Calculations on a (001) thin film of ordered Mg0.2Cd0.8O (~9 Å thick) with HSE12s yield a theoretical band gap of 1.9 eV.